First-principles data

[r2SCAN+rVV10 with HSE06 band edges] Pd(100) (Fm3̄m)/TiO₂(112) (I4₁/amd) interface (remark: this method failed a lab check: a barrier's change between two metals on one substrate): Schottky barrier to the conduction band = 0.465 eV, Schottky barrier to the valence band = 3.13 eV; vs observed: Pd on TiO2: Schottky barrier for electrons 0.67 eV (initial value in air, before hydrogen exposure)
[r2SCAN+rVV10 with HSE06 band edges] ZrMo₂(111) (Fd3̄m)/Be₂C(111) (Fm3̄m) interface (remark: this method failed a lab check: a barrier's change between two metals on one substrate): Schottky barrier to the conduction band = 0.753 eV, Schottky barrier to the valence band = 1.16 eV
[r2SCAN+rVV10 with HSE06 band edges] Pt(100) (Fm3̄m)/Ta₃N₅(001) (Cmcm) interface, fit 3 (remark: this method failed a lab check: a barrier's change between two metals on one substrate): Schottky barrier to the conduction band = 0.848 eV, Schottky barrier to the valence band = 1.39 eV
[r2SCAN+rVV10 with HSE06 band edges] VRh₃(110) (Pm3̄m)/Na₂S₅(011) (Pnma) interface (remark: this method failed a lab check: a barrier's change between two metals on one substrate): Schottky barrier to the conduction band = 1.12 eV, Schottky barrier to the valence band = 1.66 eV
[r2SCAN with HSE06 band edges] Ni2Si on InGaP2(110) (remark: this method failed a lab check: a barrier's change between two contacts on one III–V crystal; this method failed a lab check: a barrier's change between two nitrides or other such compounds on Si or Ge): Schottky barrier to the conduction band = 0.946 eV, Schottky barrier to the valence band = 0.787 eV
[r2SCAN+rVV10 with HSE06 band edges] LaMg₃(110) (Fm3̄m)/BeSe(110) (F4̄3m) interface (remark: this method failed a lab check: a barrier's change between two metals on one substrate): Schottky barrier to the conduction band = 0.998 eV, Schottky barrier to the valence band = 2.34 eV
[r2SCAN+rVV10 with HSE06 band edges] P-6m2 MoC(10-10) on I-4 ZnGa2Te4(100) (remark: this method failed a lab check: a barrier's change between two metals on one substrate): Schottky barrier to the conduction band = 1.03 eV, Schottky barrier to the valence band = 0.511 eV
[r2SCAN+rVV10 with HSE06 band edges] Ag(111) (Fm3̄m)/Pd₃P₂S₈(0001) (P3̄m1) interface (remark: this method failed a lab check: a barrier's change between two metals on one substrate): Schottky barrier to the conduction band = 0.401 eV, Schottky barrier to the valence band = 2.12 eV
[r2SCAN+rVV10 with HSE06 band edges] PrMg₂(111) (Fd3̄m)/InGaN₂(100) (Pmc2₁) [wurtzite (11-20)] interface (remark: this method failed a lab check: a barrier's change between two metals on one substrate; 4f levels left out): Schottky barrier to the conduction band = 0.471 eV, Schottky barrier to the valence band = 1.12 eV
[r2SCAN with HSE06 band edges] NiSi₂ deposited on BAs(110) (remark: this method failed a lab check: a barrier's change between two contacts on one III–V crystal; this method failed a lab check: a barrier's change between two nitrides or other such compounds on Si or Ge): Schottky barrier to the conduction band = 1.15 eV, Schottky barrier to the valence band = 0.610 eV
[r2SCAN+rVV10 with HSE06 band edges] Mn₂Au(001) (I4/mmm)/Bi₂MgO₆(100) (P4₂/mnm) interface (remark: this method failed a lab check: a barrier's change between two metals on one substrate): Schottky barrier to the conduction band = -1.05 eV, Schottky barrier to the valence band = 2.12 eV
[r2SCAN+rVV10 with HSE06 band edges] Pb(111) (Fm3̄m)/GaPO₄(0001) (P3₁21) interface, fit 3 (remark: this method failed a lab check: a barrier's change between two metals on one substrate): Schottky barrier to the conduction band = 2.31 eV, Schottky barrier to the valence band = 4.40 eV
[r2SCAN+rVV10 with HSE06 band edges] Fm-3m Ag(111) on I4/mcm TlInSe2(110) (remark: this method failed a lab check: a barrier's change between two metals on one substrate): Schottky barrier to the conduction band = -0.0211 eV, Schottky barrier to the valence band = 0.969 eV
[r2SCAN with HSE06 band edges] PdGe deposited on Ge(110): Schottky barrier to the conduction band = 0.602 eV, Schottky barrier to the valence band = 0.0506 eV
[r2SCAN+rVV10 with HSE06 band edges] In(101)/rock salt-structured KCl(110): Schottky barrier to the conduction band = 2.44 eV
[r2SCAN+rVV10 with HSE06 band edges] Sb(0001) (R3̄m)/CsAu(110) (Pm3̄m) interface (remark: this method failed a lab check: a barrier's change between two metals on one substrate): Schottky barrier to the conduction band = -0.0698 eV, Schottky barrier to the valence band = 1.14 eV